aqueous [TiO(C6H5NO2)(H2O)4]²⁺ (distorted octahedral, singlet, ligand bound by 1 carboxyl O, protonated at ring N; ligand, in any protonation state: picolinate) was studied in ωB97M-V/SMD//B3LYP-D4 with no outer waters, where its Wiberg bond order from Ti to the ligand's carboxyl O equals 0.50, its Wiberg bond order from Ti to oxo equals 2.07, its lowest Wiberg bond order from Ti to water equals 0.14 and its highest Wiberg bond order from Ti to water equals 0.40.